With r2SCAN, we obtain for hexagonal MnPtGa (No. 194) a ρ_calc of 11.74 g/cm3, a cohesive energy (E_coh) of 4.57 eV atom⁻¹ and a density of states at the Fermi level of 0.30 per eV per atom. Calculations on AuGaSn (No. 129) with r2SCAN yield a ρ_calc of 9.69 g/cm3, an energy relative to competing phases of 51 meV per atom, a cohesive energy (E_coh) of 3.29 eV atom⁻¹ and a density of states at the Fermi level of 0.33 per eV per atom. With PBE, we obtain for Ti7B10C2 (P-6m2) a ρ_calc of 4.58 g/cm3, an energy relative to competing phases of 4 meV per atom, a cohesive energy (E_coh) of 7.08 eV atom⁻¹ and a density of states at the Fermi level of 0.12 per eV per atom. Calculations on Cs2LiAlF6 (No. 166) with PBEsol yield a ρ_calc of 4.52 g/cm3.